Computed values

ferroelectric orthorhombic HfO₂, substitutional Zr on the Hf site, charge -1, spin 1/2, about C1 symmetry, nucleus: Hf with 7 O at 2.06 to 2.22 Å, 3.51 Å from the atom with the most spin | r2SCAN on HSE06 geometries (remark: hardly checked against measurements for such a metal; the electron may be partly the host's own; the isotropic part lacks core polarization) | isotropic hyperfine coupling constant of ¹⁷⁷Hf 23.2 MHz | ¹⁷⁷Hf anisotropic hyperfine parameter b (A∥ = a + 2b) -0.74 MHz
ordered Hf₀.₅Zr₀.₅O₂ [Pc], pair made of substitutional Ta on the Hf site and substitutional Y on the Hf site, polar orthorhombic phase, Hf and Zr in alternate (001) planes, charge +1, spin 1/2, about C1 symmetry, nucleus: Hf with 7 O at 2.09 to 2.28 Å, 2.12 Å from the atom with the most spin | PBEsol on HSE06 geometries (remark: a lower, rearranged state exists; the isotropic part lacks core polarization) | isotropic hyperfine coupling constant of ¹⁷⁷Hf -13.4 MHz | ¹⁷⁷Hf anisotropic hyperfine parameter b (A∥ = a + 2b) -0.34 MHz